Within AM05, cubic BaSrAgBi (F-43m) is found to have a heat of formation of -0.69 eV per atom. In experiments on PuS (Fm-3m), the formation enthalpy is -105 kcal/mol (298 K). hexagonal plutonium monosulphide (P63/mmc) (started as wurtzite) was studied in DFT-PBEsol, where its heat of formation equals -1.61 eV per atom. Within SevenNet-0 (machine-learned potential), orthorhombic MgAg2TeSe4 (Imma) is found to have a heat of formation of -0.31 eV per atom. Within DFT-PBEsol, rhombohedral V2Mn3CoGe2 (R3m) is found to have a heat of formation of -0.36 eV per atom. orthorhombic NbWPt2Te8 (Pmm2) was studied in r2SCAN+rVV10, where its heat of formation equals -0.20 eV per atom. orthorhombic TaAu2 (Immm) was studied in AM05 (remark: doubtful: it includes the strain energy of another functional's geometry), where its heat of formation equals -0.05 eV per atom. orthorhombic MgTa2S4 (Pnnm) was studied in SCAN (remark: doubtful: it includes the strain energy of another functional's geometry), where its heat of formation equals -1.38 eV per atom. Within revTPSS, tetragonal CoRuAl (I4mm) is found to have a heat of formation of -0.26 eV per atom. Within SevenNet-0 (machine-learned potential), monoclinic In2AlF6 (C2/m) is found to have a heat of formation of -2.69 eV per atom. MnAlSbS (R3m) was studied in DFT-r2SCAN (remark: not the ground state), where its heat of formation equals -0.62 eV per atom. tetragonal Rb2HCl (P4/mmm) was studied in rVV10, where its heat of formation equals -1.18 eV per atom. trigonal HfMo2S8 (P-3m1) was studied in rev-vdW-DF2 (remark: doubtful: it relaxed to a cell whose proportions differ from the given one's by over 8%), where its heat of formation equals -0.59 eV per atom. L10 FeAu was studied in rSCAN (remark: doubtful: it includes the strain energy of another functional's geometry), where its heat of formation equals 0.13 eV per atom. Sc6SnGeS4 (C2/m) was studied in SevenNet-l3i5 (machine-learned potential), where its heat of formation equals -1.52 eV per atom. Mg2HfPb (P4/mmm) was studied in MACE-MPA-0 (machine-learned potential), where its heat of formation equals 0.01 eV per atom. As measured, CdS (α (hexagonal), P63mc) has a formation enthalpy of -162 kJ/mol, or -0.84 eV/atom (298 K). Within vdW-DF-C09, orthorhombic cadmium monosulfide (Cmcm) is found to have a heat of formation of -0.60 eV per atom. Within DFT-HSE06, hexagonal Hf3Rh2PdAl3 (P-62m) (remark: doubtful: it includes the strain energy of another functional's geometry) is found to have a heat of formation of -0.99 eV per atom. NaMnSi2O6 clinopyroxene (spins ferromagnetic) was studied in BLYP (remark: doubtful: it includes the strain energy of another functional's geometry), where its heat of formation equals -2.44 eV per atom. Within TPSS, rhombohedral MgPb4S4Se (R3m) (remark: doubtful: it includes the strain energy of another functional's geometry) is found to have a heat of formation of -0.73 eV per atom. RbCu2Zn2As3 (P-4m2) was studied in AM05, where its heat of formation equals -0.08 eV per atom. ZrScZn4 (P63mc) was studied in PET-OMAD-S (machine-learned potential), where its heat of formation equals -0.33 eV per atom. cubic NbRuCo4 (F-43m) was studied in PET-OMat-S (machine-learned potential), where its heat of formation equals -0.07 eV per atom. Within LAK, hexagonal Ti2WRuN4 (P-6m2) (remark: doubtful: it includes the strain energy of another functional's geometry) is found to have a heat of formation of -0.72 eV per atom. tetragonal Fe4IrGa5 (P4/mmm) was studied in DFT (LDA), where its heat of formation equals -0.23 eV per atom. Within PET-OMAD-S (machine-learned potential), monoclinic Hf10PdPt (C2/m) is found to have a heat of formation of -0.27 eV per atom. Within rev-vdW-DF2, monoclinic C10H10Br2N2Pd (C2/m) (remark: doubtful: it includes the strain energy of another functional's geometry) is found to have a heat of formation of -0.11 eV per atom. monoclinic MoTiSn2Se8 (C2/m) was studied in PET-OMat-S (machine-learned potential), where its heat of formation equals -0.51 eV per atom. Within rev-vdW-DF2, Ti3PtS4Te4 (P2/m) is found to have a heat of formation of -0.80 eV per atom. As measured, Ni3Ge (Pm-3m) has a formation enthalpy of -117 kJ/mol. Within DFT-PBEsol, L12 Ni3Ge (Pm-3m) is found to have a heat of formation of -0.35 eV per atom. Within r2SCAN+rVV10, tetragonal Sr2CoO2Cl2 (I4/mmm) is found to have a heat of formation of -2.52 eV per atom. Au2I4BrCl (Pm) was studied in DFT-PBEsol, where its heat of formation equals -0.19 eV per atom. monoclinic Se2F (C2/m) was studied in DFT (LDA), where its heat of formation equals -0.69 eV per atom.